Computed values

With r2SCAN meta-GGA, we obtain for the 12 O atoms (those within 4 Å of the defect) at interstitial H (charge -1; as H on metal; nearest metals Ga at 1.6 Å, Ga at 1.9 Å, Ga at 2.8 Å, Ga at 2.9 Å and Ga at 2.9 Å) in Ga2O3 with an amorphous structure (remark: not checked against measurements; a learned potential made the glass; usually not the lowest form at this charge; without the cell's charged background, about 0.2 eV higher per unit of positive charge) a mean initial-state O 1s binding-energy shift (relative to the same atoms without the defect) of -0.12 eV.

Calculations on the 11 O atoms (those within 4 Å of the defect) at an O vacancy holding one H (charge +1; as H on metal; the missing O was bonded to 2 In and 2 Zn; nearest metals Zn at 1.8 Å, In at 2.1 Å, In at 2.3 Å, Zn at 2.5 Å and In at 3.1 Å) in amorphous In-Ga-Zn-O (In:Ga:Zn = 1:1:2) with r2SCAN meta-GGA (remark: not checked against measurements; a learned potential made the glass; without the cell's charged background, about 0.2 eV higher per unit of positive charge) yield a mean initial-state O 1s binding-energy shift (relative to the same atoms without the defect) of 0.08 eV.

Calculations on the 13 O atoms (those within 4 Å of the defect) at an O vacancy (charge +2; the missing O was bonded to 1 In, 2 Ga and 1 Zn; nearest metals Ga at 2.2 Å, Ga at 2.2 Å, In at 2.3 Å, Zn at 2.7 Å and In at 3.3 Å) in amorphous InGaZnO4 with r2SCAN meta-GGA (remark: not checked against measurements; a learned potential made the glass; without the cell's charged background, about 0.2 eV higher per unit of positive charge) yield a mean initial-state O 1s binding-energy shift (relative to the same atoms without the defect) of 0.25 eV.

Calculations on the 18 O atoms (those within 4 Å of the defect) at an O vacancy holding one H (charge -1; as H on metal; the missing O was bonded to 1 Ga and 3 Zn; nearest metals Zn at 1.5 Å, Zn at 1.6 Å, Zn at 1.8 Å, Zn at 2.0 Å and Zn at 3.3 Å) in amorphous Ga-Zn oxide (Ga:Zn = 1:2) with r2SCAN meta-GGA (remark: not checked against measurements; a learned potential made the glass; metals trap two of the electrons, and in HSE06 such forms are almost never as stable as charge +1; without the cell's charged background, about 0.2 eV higher per unit of positive charge) yield a mean initial-state O 1s binding-energy shift (relative to the same atoms without the defect) of 0.05 eV.

Calculations on the 12 O atoms (those within 4 Å of the defect) at an O vacancy (charge 0; the missing O was bonded to 1 In, 2 Ga and 1 Zn; nearest metals Ga at 1.6 Å, Ga at 1.7 Å, Zn at 1.8 Å, In at 2.8 Å and Ga at 3.2 Å) in amorphous In-Ga-Zn-O (In:Ga:Zn = 1:3:6) with r2SCAN meta-GGA (remark: not checked against measurements; a learned potential made the glass) yield a mean initial-state O 1s binding-energy shift (relative to the same atoms without the defect) of 0.01 eV.

Calculations on the model's 54 O atoms bonded to three Al in the amorphous Al2O3 in a stack of a-Al2O3 on a-Si3N4 with PBEsol on HSE06 geometries (remark: atoms' shifts narrowly missed their lab check; one small model of the interface) yield a mean initial-state O 1s binding-energy shift (relative to the mean line inside the amorphous Al2O3) of -0.13 eV, a lowest initial-state O 1s binding-energy shift (relative to the mean line inside the amorphous Al2O3) of -0.85 eV and a highest initial-state O 1s binding-energy shift (relative to the mean line inside the amorphous Al2O3) of 0.76 eV.

With r2SCAN meta-GGA, we obtain for the 11 O atoms (those within 4 Å of the defect) at an O vacancy holding one H (charge +1; as H on metal; the missing O was bonded to 1 In and 3 Zn; nearest metals Zn at 1.9 Å, Zn at 2.0 Å, Zn at 2.1 Å, Zn at 2.7 Å and In at 3.0 Å) in non-crystalline In-Zn oxide of metal composition In:Zn = 1:1 (remark: not checked against measurements; a learned potential made the glass; includes a lasting rearrangement of the glass; without the cell's charged background, about 0.2 eV higher per unit of positive charge) a mean initial-state O 1s binding-energy shift (relative to the same atoms without the defect) of 0.00 eV.

With r2SCAN meta-GGA, we obtain for the 12 O atoms (those within 4 Å of the defect) at interstitial H (charge -1; as H on metal; nearest metals Zn at 1.9 Å, In at 1.9 Å, Ga at 2.6 Å, In at 2.8 Å and Zn at 2.8 Å) in amorphous In-Ga-Zn-O (In:Ga:Zn = 1:3:2) (remark: not checked against measurements; a learned potential made the glass; usually not the lowest form at this charge; includes a lasting rearrangement of the glass; without the cell's charged background, about 0.2 eV higher per unit of positive charge) a mean initial-state O 1s binding-energy shift (relative to the same atoms without the defect) of 0.01 eV.

Calculations on the 11 O atoms (those within 4 Å of the defect) at interstitial H (charge -1; as H on metal; nearest metals In at 1.9 Å, In at 2.0 Å, In at 2.2 Å, Zn at 2.9 Å and In at 3.5 Å) in amorphous In-Ga-Zn-O (In:Ga:Zn = 5:1:6) with r2SCAN meta-GGA (remark: not checked against measurements; a learned potential made the glass; usually not the lowest form at this charge; includes a lasting rearrangement of the glass; without the cell's charged background, about 0.2 eV higher per unit of positive charge) yield a mean initial-state O 1s binding-energy shift (relative to the same atoms without the defect) of -0.06 eV.

Calculations on the 19 non-hydroxyl O atoms (those within 4 Å of the defect) at an O vacancy holding two H (charge +2; as one H on metal and a hydroxyl; the missing O was bonded to 2 In and 2 Zn; nearest metals In at 2.0 Å, Zn at 2.2 Å, In at 2.4 Å, Zn at 2.7 Å and Zn at 3.1 Å) in amorphous In-Ga-Zn oxide (In:Ga:Zn = 3:1:1) with r2SCAN meta-GGA (remark: not checked against measurements; a learned potential made the glass; without the cell's charged background, about 0.2 eV higher per unit of positive charge) yield a mean initial-state O 1s binding-energy shift (relative to the same atoms without the defect) of 0.18 eV.

With PBEsol on r2SCAN geometries, we obtain for the model's 52 O atoms bonded to two Hf and two Zr in the orthorhombic Hf0.5Zr0.5O2 in a stack of W(001)/orthorhombic Hf0.5Zr0.5O2/W(001) stack (remark: atoms' shifts narrowly missed their lab check; one small model of the interface; the shift's zero is unsure by a few tenths of an eV) a mean initial-state O 1s binding-energy shift (relative to the mean line 3 to 5.5 Å from the metal in the orthorhombic Hf0.5Zr0.5O2) of 0.16 eV, a lowest initial-state O 1s binding-energy shift (relative to the mean line 3 to 5.5 Å from the metal in the orthorhombic Hf0.5Zr0.5O2) of -0.24 eV and a highest initial-state O 1s binding-energy shift (relative to the mean line 3 to 5.5 Å from the metal in the orthorhombic Hf0.5Zr0.5O2) of 0.76 eV.

Calculations on the 15 O atoms (those within 4 Å of the defect) at an O vacancy holding one H (charge -1; as H on metal; the missing O was bonded to 3 Ga; nearest metals Ga at 1.5 Å, Ga at 1.7 Å, Ga at 2.1 Å, Ga at 3.2 Å and Ga at 3.4 Å) in non-crystalline Ga-Zn oxide of metal composition Ga:Zn = 5:1 with r2SCAN meta-GGA (remark: not checked against measurements; a learned potential made the glass; metals trap two of the electrons, and in HSE06 such forms are almost never as stable as charge +1; without the cell's charged background, about 0.2 eV higher per unit of positive charge) yield a mean initial-state O 1s binding-energy shift (relative to the same atoms without the defect) of -0.09 eV.

With r2SCAN meta-GGA, we obtain for the 12 O atoms (those within 4 Å of the defect) at an O vacancy (charge +2; the missing O was bonded to 4 In; nearest metals In at 2.0 Å, In at 2.1 Å, In at 2.3 Å, In at 2.6 Å and In at 3.4 Å) in non-crystalline In-Zn oxide of metal composition In:Zn = 2:1 (remark: not checked against measurements; a learned potential made the glass; without the cell's charged background, about 0.2 eV higher per unit of positive charge) a mean initial-state O 1s binding-energy shift (relative to the same atoms without the defect) of 0.14 eV.

With PBEsol on r2SCAN geometries, we obtain for the model's 59 O atoms bonded to three Hf in the amorphous HfO2 in a stack of W(110)–amorphous HfO2–W(110) junction with O added at an areal density of 6.2 nm⁻² (remark: atoms' shifts narrowly missed their lab check; one small model of the interface; the stack has a lower, rebuilt form; the shift's zero is unsure by a few tenths of an eV) a mean initial-state O 1s binding-energy shift (relative to the mean line 3 to 5.5 Å from the metal in the amorphous HfO2) of -0.01 eV, a lowest initial-state O 1s binding-energy shift (relative to the mean line 3 to 5.5 Å from the metal in the amorphous HfO2) of -0.45 eV and a highest initial-state O 1s binding-energy shift (relative to the mean line 3 to 5.5 Å from the metal in the amorphous HfO2) of 0.55 eV.

With r2SCAN meta-GGA, we obtain for the 12 O atoms (those within 4 Å of the defect) at an O vacancy (charge 0; the missing O was bonded to 1 In and 3 Zn; nearest metals Zn at 1.7 Å, Zn at 1.8 Å, In at 2.0 Å, Zn at 2.4 Å and In at 3.3 Å) in non-crystalline In-Zn oxide of metal composition In:Zn = 1:3 (remark: not checked against measurements; a learned potential made the glass) a mean initial-state O 1s binding-energy shift (relative to the same atoms without the defect) of 0.05 eV.

Calculations on the 13 non-hydroxyl O atoms (those within 4 Å of the defect) at interstitial H (charge +1; as a hydroxyl; nearest metals Zn at 2.3 Å, Zn at 2.5 Å, Zn at 2.5 Å, In at 2.6 Å and Ga at 2.7 Å) in amorphous In-Ga-Zn oxide (In:Ga:Zn = 1:1:4) with r2SCAN meta-GGA (remark: not checked against measurements; a learned potential made the glass; without the cell's charged background, about 0.2 eV higher per unit of positive charge) yield a mean initial-state O 1s binding-energy shift (relative to the same atoms without the defect) of -0.01 eV.

With r2SCAN meta-GGA, we obtain for the 91 O atoms in amorphous In-Ga-Zn-O (In:Ga:Zn = 2:1:2) (quenched sample no. 4, free of defects) (remark: not checked against measurements; a learned potential made the glass) a mean initial-state O 1s binding-energy shift (of the 6 bonded to 1 In, 1 Ga and 1 Zn, relative to the mean of all) of 0.00 eV, a mean initial-state O 1s binding-energy shift (of the 12 bonded to 1 In, 1 Ga and 2 Zn, relative to the mean of all) of 0.28 eV, a mean initial-state O 1s binding-energy shift (of the 6 bonded to 1 In and 2 Zn, relative to the mean of all) of -0.48 eV and a mean initial-state O 1s binding-energy shift (of the 5 bonded to 1 In and 3 Zn, relative to the mean of all) of -0.17 eV.

With PBEsol on HSE06 geometries, we obtain for the model's 2 O atoms bonded to three Zn and one Al in the amorphous InGaZn4O7 in a stack of a-Al2O3 on a-InGaZn4O7 (remark: atoms' shifts narrowly missed their lab check; one small model of the interface) a mean initial-state O 1s binding-energy shift (relative to the mean line inside the amorphous InGaZn4O7) of -0.01 eV, a lowest initial-state O 1s binding-energy shift (relative to the mean line inside the amorphous InGaZn4O7) of -0.15 eV and a highest initial-state O 1s binding-energy shift (relative to the mean line inside the amorphous InGaZn4O7) of 0.14 eV.

Calculations on the model's 11 O atoms bonded to two Al and one Hf in the amorphous Al2O3 in a stack of a-HfO2 on a-Al2O3 with PBEsol on HSE06 geometries (remark: atoms' shifts narrowly missed their lab check; one small model of the interface; the band offset between the layers probably has the wrong sign) yield a mean initial-state O 1s binding-energy shift (relative to the mean line inside the amorphous HfO2) of 0.11 eV, a lowest initial-state O 1s binding-energy shift (relative to the mean line inside the amorphous HfO2) of -0.45 eV and a highest initial-state O 1s binding-energy shift (relative to the mean line inside the amorphous HfO2) of 0.56 eV.

With r2SCAN meta-GGA, we obtain for the 17 O atoms (those within 4 Å of the defect) at an O vacancy holding two H (charge 0; as two H on metals; the missing O was bonded to 4 In; nearest metals In at 2.1 Å, In at 2.2 Å, In at 2.6 Å, In at 2.6 Å and In at 3.5 Å) in amorphous In-Ga oxide (In:Ga = 2:1) (remark: not checked against measurements; a learned potential made the glass) a mean initial-state O 1s binding-energy shift (relative to the same atoms without the defect) of 0.19 eV.

Calculations on the 12 O atoms (those within 4 Å of the defect) at interstitial H (charge -1; as H on metal; nearest metals Ga at 1.5 Å, Ga at 2.8 Å, Ga at 3.1 Å, Ga at 3.3 Å and In at 3.4 Å) in non-crystalline In-Ga oxide of metal composition In:Ga = 1:5 with r2SCAN meta-GGA (remark: not checked against measurements; a learned potential made the glass; usually not the lowest form at this charge; without the cell's charged background, about 0.2 eV higher per unit of positive charge) yield a mean initial-state O 1s binding-energy shift (relative to the same atoms without the defect) of -0.13 eV.

Calculations on the 13 non-hydroxyl O atoms (those within 4 Å of the defect) at interstitial H (charge +1; as a hydroxyl; nearest metals Ga at 2.5 Å, In at 2.6 Å, In at 2.6 Å, Zn at 2.8 Å and In at 2.9 Å) in amorphous In-Ga-Zn oxide (In:Ga:Zn = 2:1:1) with r2SCAN meta-GGA (remark: not checked against measurements; a learned potential made the glass; without the cell's charged background, about 0.2 eV higher per unit of positive charge) yield a mean initial-state O 1s binding-energy shift (relative to the same atoms without the defect) of -0.01 eV.

With PBEsol on r2SCAN geometries, we obtain for the model's 8 O atoms bonded to two Al and one Ti in the amorphous Al2O3 in a stack of amorphous Al2O3 capacitor with TiN(001) electrodes (remark: atoms' shifts narrowly missed their lab check; one small model of the interface; the stack has a lower, rebuilt form; the shift's zero is unsure by a few tenths of an eV) a mean initial-state O 1s binding-energy shift (relative to the mean line 3 to 5.5 Å from the metal in the amorphous Al2O3) of -0.67 eV, a lowest initial-state O 1s binding-energy shift (relative to the mean line 3 to 5.5 Å from the metal in the amorphous Al2O3) of -0.96 eV and a highest initial-state O 1s binding-energy shift (relative to the mean line 3 to 5.5 Å from the metal in the amorphous Al2O3) of -0.14 eV.

With r2SCAN meta-GGA, we obtain for the 12 O atoms (those within 4 Å of the defect) at an O vacancy (charge +2; the missing O was bonded to 3 In and 1 Ga; nearest metals Ga at 2.1 Å, In at 2.5 Å, In at 2.5 Å, In at 2.6 Å and Zn at 2.8 Å) in amorphous In-Ga-Zn-O (In:Ga:Zn = 4:1:1) (remark: not checked against measurements; a learned potential made the glass; without the cell's charged background, about 0.2 eV higher per unit of positive charge) a mean initial-state O 1s binding-energy shift (relative to the same atoms without the defect) of 0.34 eV.

Calculations on the 12 O atoms (those within 4 Å of the defect) at an O vacancy (charge +2; the missing O was bonded to 2 In and 1 Ga; nearest metals In at 2.3 Å, In at 2.3 Å, Ga at 2.4 Å, Zn at 2.6 Å and Zn at 3.4 Å) in amorphous In-Ga-Zn-O (In:Ga:Zn = 4:2:3) with r2SCAN meta-GGA (remark: not checked against measurements; a learned potential made the glass; without the cell's charged background, about 0.2 eV higher per unit of positive charge) yield a mean initial-state O 1s binding-energy shift (relative to the same atoms without the defect) of 0.21 eV.

With r2SCAN meta-GGA, we obtain for the 11 non-hydroxyl O atoms (those within 4 Å of the defect) at interstitial H (charge -1; as a hydroxyl; nearest metals Ga at 2.4 Å, In at 2.8 Å, In at 2.9 Å, In at 3.1 Å and Ga at 3.1 Å) in amorphous In-Ga-Zn-O (In:Ga:Zn = 3:2:1) (remark: not checked against measurements; a learned potential made the glass; metals trap two of the electrons, and in HSE06 such forms are almost never as stable as charge +1; includes a lasting rearrangement of the glass; without the cell's charged background, about 0.2 eV higher per unit of positive charge) a mean initial-state O 1s binding-energy shift (relative to the same atoms without the defect) of -0.16 eV.

Calculations on the 13 non-hydroxyl O atoms (those within 4 Å of the defect) at interstitial H (charge +1; as a hydroxyl; nearest metals Ga at 2.5 Å, Ga at 2.5 Å, Ga at 2.7 Å, Ga at 3.3 Å and Ga at 3.5 Å) in non-crystalline In-Ga oxide of metal composition In:Ga = 1:2 with r2SCAN meta-GGA (remark: not checked against measurements; a learned potential made the glass; without the cell's charged background, about 0.2 eV higher per unit of positive charge) yield a mean initial-state O 1s binding-energy shift (relative to the same atoms without the defect) of 0.14 eV.

With r2SCAN meta-GGA, we obtain for the 11 O atoms (those within 4 Å of the defect) at an O vacancy (charge +2; the missing O was bonded to 1 In, 1 Ga and 2 Zn; nearest metals Zn at 2.1 Å, Zn at 2.1 Å, In at 2.4 Å, Ga at 2.6 Å and In at 3.0 Å) in amorphous In-Ga-Zn-O (In:Ga:Zn = 2:1:3) (remark: not checked against measurements; a learned potential made the glass; without the cell's charged background, about 0.2 eV higher per unit of positive charge) a mean initial-state O 1s binding-energy shift (relative to the same atoms without the defect) of 0.12 eV.

Calculations on the 16 O atoms (those within 4 Å of the defect) at an O vacancy holding two H (charge 0; as two H on metals; the missing O was bonded to 3 In and 1 Ga; nearest metals Ga at 1.9 Å, In at 2.3 Å, In at 2.3 Å, In at 2.4 Å and In at 3.5 Å) in amorphous In-Ga-Zn-O (In:Ga:Zn = 5:1:3) with r2SCAN meta-GGA (remark: not checked against measurements; a learned potential made the glass) yield a mean initial-state O 1s binding-energy shift (relative to the same atoms without the defect) of 0.11 eV.

With r2SCAN meta-GGA, we obtain for the 11 non-hydroxyl O atoms (those within 4 Å of the defect) at interstitial H (charge +1; as a hydroxyl; nearest metals Ga at 2.4 Å, In at 2.7 Å, Ga at 3.0 Å, Ga at 3.0 Å and In at 3.1 Å) in non-crystalline In-Ga oxide of metal composition In:Ga = 1:1 (remark: not checked against measurements; a learned potential made the glass; without the cell's charged background, about 0.2 eV higher per unit of positive charge) a mean initial-state O 1s binding-energy shift (relative to the same atoms without the defect) of 0.14 eV.

With PBEsol on HSE06 geometries, we obtain for the model's 59 O atoms bonded to two Si in the amorphous SiO2 in a stack of polar-face SiO2/4H-SiC interface model 4 (remark: atoms' shifts narrowly missed their lab check; one small model of the interface) a mean initial-state O 1s binding-energy shift (relative to the mean line inside the amorphous SiO2) of 0.02 eV, a lowest initial-state O 1s binding-energy shift (relative to the mean line inside the amorphous SiO2) of -0.49 eV and a highest initial-state O 1s binding-energy shift (relative to the mean line inside the amorphous SiO2) of 0.48 eV.

With r2SCAN meta-GGA, we obtain for the 13 O atoms (those within 4 Å of the defect) at interstitial H (charge -1; as H on metal; nearest metals Zn at 1.6 Å, In at 1.9 Å, In at 3.0 Å, Zn at 3.3 Å and Zn at 3.3 Å) in amorphous In-Ga-Zn-O (In:Ga:Zn = 2:2:1) (remark: not checked against measurements; a learned potential made the glass; usually not the lowest form at this charge; includes a lasting rearrangement of the glass; without the cell's charged background, about 0.2 eV higher per unit of positive charge) a mean initial-state O 1s binding-energy shift (relative to the same atoms without the defect) of -0.01 eV.